Calculated properties

- monoclinic WO3 (space group P21/c), neutral vacant O site (Vac(O)) (site 3 of 6), 32-atom supercell, O-rich conditions: DFT (r2SCAN) (remark: doubtful: it includes the strain energy of another functional's geometry) formation energy E_f 4.85 eV
- WMoGeSi3 (space group P21/m), neutral Si vacancy (next to 2 Ge, 2 Mo, 3 Si and 3 W), 24-atom cell, from the pure elements: PET-OMAD-S (machine-learned potential) formation energy E_f 2.14 eV
- molybdenum nitride (MoN) (space group P63/mmc), neutral N interstitial (N(i)), 32-atom supercell, N-rich conditions: RPBE (remark: doubtful: it includes the strain energy of another functional's geometry) formation energy E_f 4.62 eV
- Ga2AlPAs2 (space group Pm), neutral As antisite on the Ga site (As(Ga)) (site 3 of 4), 24-atom simulation cell, with respect to the elemental phases: DFT-LDA (remark: doubtful: it includes the strain energy of another functional's geometry) formation energy E_f 2.10 eV
- TiPBr, neutral vacant Br site (Vac(Br)) in a sheet, 36-atom simulation cell, with respect to the elemental phases: DFT (r2SCAN) formation energy E_f 2.79 eV
- MoSi3C4 (space group Cm), neutral C antisite on the Si site (C(Si)) (site 5 of 6), 32-atom simulation cell, with respect to the elemental phases: PW91 (remark: doubtful: it includes the strain energy of another functional's geometry) formation energy E_f 4.22 eV
- FeB-type HfSi (space group Pnma), neutral Hf vacancy, 32-atom cell, Hf-rich: DFT (PBEsol) formation energy E_f 3.76 eV
- gallium aluminum nitride (GaAlN2) (space group Cm), neutral vacant Ga site (Vac(Ga)) (site 2 of 3), 24-atom simulation cell, with respect to the elemental phases: DFT (PBE) (remark: doubtful: it includes the strain energy of another functional's geometry) formation energy E_f 7.23 eV
- B2NP (space group P3m1), neutral P antisite on the B site (P(B)) (3-fold site), 36-atom simulation cell, with respect to the elemental phases: DFT-LDA (remark: doubtful: it includes the strain energy of another functional's geometry) formation energy E_f 2.09 eV
- Zr2S2SeTe, neutral Te antisite on the Se site (Te(Se)) in a sheet, 36-atom simulation cell, with respect to the elemental phases: DFT (r2SCAN) (remark: doubtful: it includes the strain energy of another functional's geometry) formation energy E_f 0.81 eV
- magnesium zinc oxide (Mg2Zn5O7) (space group R3m), neutral vacant O site (Vac(O)) (site 3 of 7), 42-atom simulation cell, with respect to the elemental phases: DFT (r2SCAN) formation energy E_f 4.12 eV
- MgSiO3 (space group R32), neutral vacant Mg site (Vac(Mg)), 40-atom simulation cell, with respect to the elemental phases: DFT (PBEsol) (remark: doubtful: it includes the strain energy of another functional's geometry) formation energy E_f 7.96 eV
- ScInAl2O6 (space group R3), neutral Al vacancy (site 2 of 2), 40-atom cell, from the pure elements: DFT-LDA (remark: doubtful: it includes the strain energy of another functional's geometry) formation energy E_f 12.74 eV
- sodium aluminum oxide (Na7Al3O8) (space group P-1), neutral Li at an interstitial site (Li(i)), 36-atom simulation cell, with respect to the elemental phases: MACE-MPA-0+D3(BJ) (machine-learned potential) formation energy E_f 0.15 eV
- WMoSSe3 (space group P3m1), neutral vacant Se site (Vac(Se)) (site 2 of 3), 24-atom simulation cell, with respect to the elemental phases: DFT (PBE) (remark: doubtful: it includes the strain energy of another functional's geometry) formation energy E_f 2.45 eV
- SiSe2 (space group Ibam), neutral vacant Se site (Vac(Se)), 36-atom supercell, Si-rich conditions: DFT-LDA (remark: doubtful: it includes the strain energy of another functional's geometry) formation energy E_f 1.49 eV
- silver subfluoride (Ag2F) (space group P-3m1), neutral F vacancy, 27-atom cell, F-rich: SevenNet-l3i5 (machine-learned potential) formation energy E_f 2.98 eV
- wurtzite SiC, neutral vacant C site (Vac(C)), 48-atom supercell, Si-rich conditions: DFT (PBEsol) formation energy E_f 4.35 eV
- calcite-type ZnCO3, neutral vacant Zn site (Vac(Zn)), 40-atom simulation cell, with respect to the elemental phases: SevenNet-0 (machine-learned potential) formation energy E_f 5.06 eV
- Mo3IrCuAl3 (space group P3m1), neutral Ir-on-Cu antisite, 32-atom cell, from the pure elements: DFT (PBEsol) formation energy E_f -2.12 eV
- tantalum tungsten molybdenum silicide (TaWMo2Si8) (space group Pmmm), neutral Ta antisite on the Si site (Ta(Si)) (next to 4 Mo, 5 Si and 1 Ta), 24-atom simulation cell, with respect to the elemental phases: r2SCAN+rVV10 (remark: doubtful: it includes the strain energy of another functional's geometry) formation energy E_f 2.31 eV
- InGaS2 (space group P-6m2), neutral H interstitial, 32-atom cell, from the pure elements: PBE+D3(BJ) formation energy E_f 1.43 eV
- magnesium cadmium zinc oxide (Mg2CdZn3O6) (space group P3m1), neutral Cd antisite on the Mg site (Cd(Mg)) (site 1 of 2), 36-atom simulation cell, with respect to the elemental phases: DFT-LDA (remark: doubtful: it includes the strain energy of another functional's geometry) formation energy E_f 2.91 eV
- Sn2GeSi5 (space group Cmm2), neutral Ge antisite on the Sn site (Ge(Sn)), 32-atom simulation cell, with respect to the elemental phases: DFT (PBEsol) formation energy E_f -0.25 eV
- zirconium titanium nitride (ZrTiN2) (space group Cmmm), neutral vacant Ti site (Vac(Ti)) (site 2 of 2), 32-atom simulation cell, with respect to the elemental phases: PET-MAD-S 1.6 (machine-learned potential) formation energy E_f 3.13 eV
- tantalum tungsten nitride (TaW2N3) (space group P-6m2), neutral vacant W site (Vac(W)), 24-atom simulation cell, with respect to the elemental phases: DFT (r2SCAN) (remark: doubtful: it includes the strain energy of another functional's geometry) formation energy E_f -2.02 eV
- indium aluminum nitride (InAlN2) (space group R-3m), neutral Li at an interstitial site (Li(i)), (0001) biaxial strain ε = -0.5% (indexed on the ordered crystal's axes), 28 atoms per cell, elemental reference states: PBE+D3(BJ) (remark: doubtful: it includes the strain energy of another functional's geometry) formation energy E_f 3.14 eV
- NaBi (space group P4/mmm), neutral Na-on-Bi antisite, 32-atom cell, Bi-rich: DFT (PBEsol) formation energy E_f 0.87 eV
- intermetallic ZrMo2 (space group I41/amd), neutral vacant Zr site (Vac(Zr)), Zr-rich chemical potentials, 24 atoms per supercell, biaxial ε_∥ = -0.8% in (001): DFT-LDA (remark: doubtful: it includes the strain energy of another functional's geometry) formation energy E_f 5.81 eV
- wolframite InTaO4 (space group P2/c), neutral Ta antisite on the In site (Ta(In)), 24-atom simulation cell, with respect to the elemental phases: DFT (PBE) (remark: doubtful: it includes the strain energy of another functional's geometry) formation energy E_f -0.96 eV
- HfGeTe4 (space group Cmc21), neutral vacant Ge site (Vac(Ge)), 36-atom simulation cell, with respect to the elemental phases: r2SCAN+rVV10 (remark: doubtful: it includes the strain energy of another functional's geometry) formation energy E_f 1.33 eV
- Ge3Si11 (space group R3m), neutral vacant Ge site (Vac(Ge)) (next to 3 Ge and 1 Si), 42-atom supercell, Ge-rich conditions: MACE-MPA-0 (machine-learned potential) formation energy E_f 1.69 eV